Simulation summary

DFT (r2SCAN) predicts that Cd₂HfSnO₆ (space group No. 146) (ε_biax = +3% in the (0001) plane) has a theoretical band gap of 2.30 eV.
BLYP gives LaMnSi3 (space group Fmm2) a theoretical band gap of 0.00 eV.
evGW@r²SCAN predicts that CuHg2AlS4 (space group I-4) has a theoretical band gap of 0.74 eV.
SCAN gives IrPtCuAl (space group No. 216) a theoretical band gap of 0.00 eV.
hybrid DFT (HSE06) gives CaIrRuGe₂ (space group No. 119) (constrained to the CaCoRuGe₂ lattice) a theoretical band gap of 0.00 eV.
DFT (PBEsol) predicts that LiBrF₆ (space group No. 166) (remark: doubtful: two programs disagree under PBEsol) has a theoretical band gap of 3.44 eV.
r²SCAN0 gives Ca₃Ga₂As₄ (space group No. 15) a theoretical band gap of 2.12 eV.
hybrid DFT (HSE06) gives TaNbRuCu (space group No. 10) a theoretical band gap of 0.00 eV.
DFT (PBEsol) predicts that Ti₃Al (space group No. 69) has a theoretical band gap of 0.00 eV. When Ti3Al (P63/mmc) is measured, the band gap is 0 eV (metallic, no gap).
HLE17 gives BaMg₂As₂ (space group No. 70) (constrained to the BaMg₂P₂ lattice) a theoretical band gap of 1.52 eV.
hybrid DFT (HSE06) gives Pb₂SnS₂Te (space group No. 164) (at 2 GPa) a theoretical band gap of 0.45 eV.
rMS-RPBEl gives Ga₅N₃Sb₂ (space group No. 160) a theoretical band gap of 0.00 eV.